DFT results

When a 3-layer stack of BN in Ab Ca Ac stacking (sites lettered from the bottom, anions in capitals) is calculated with rev-vdW-DF2 (remark: not checked against measurements), the lattice constant a (taken from the isolated layer and kept fixed) is 2.509 Å, the interlayer binding energy per van der Waals gap is 20.76 meV Å⁻², the change in electrostatic potential from the bottom vacuum to the top vacuum is -137.6 mV and the out-of-plane 2D polarisation (positive upwards) is -1.218 pC/m.
When a 5-layer stack of WSe2 in AbA CaC BcB CbC BaB stacking (sites lettered from the bottom, anions in capitals) is calculated with optB86b-vdW (remark: not checked against measurements), the lattice constant a (taken from the isolated layer and kept fixed) is 3.297 Å, the interlayer binding energy per van der Waals gap is 24.98 meV Å⁻², the change in electrostatic potential from the bottom vacuum to the top vacuum is 50.9 mV and the out-of-plane 2D polarisation (positive upwards) is 0.451 pC/m.
When a parallel-aligned MoS2 bilayer undergoing in-plane interlayer translation from AbA BcB to AbA CaC registry (stacking written from the bottom layer up, anion sites capitalized) is calculated with DFT-LDA (remark: not checked against measurements), the lattice constant a (taken from the isolated layer and kept fixed) is 3.120 Å, the change in electrostatic potential difference across the slab (vacuum above minus vacuum below) is 168.2 mV, the reversible 2D polarisation P_⊥ (half the absolute change in perpendicular dipole moment per unit area) is 0.744 pC/m, the interlayer slip barrier is 19.56 meV per unit cell, the area-normalized sliding barrier is 2.320 meV Å⁻² and the critical shear stress for interlayer sliding is 662 MPa.
We ran r2SCAN+rVV10 on AbA/CaC/AbA/BcB-stacked 4-layer WS2 (stacking written from the bottom layer up, anion sites capitalized) and found that its lattice constant a (taken from the isolated layer and kept fixed) is 3.173 Å, its change in electrostatic potential from the bottom vacuum to the top vacuum is -54.8 mV and its out-of-plane 2D polarisation (positive upwards) is -0.485 pC/m.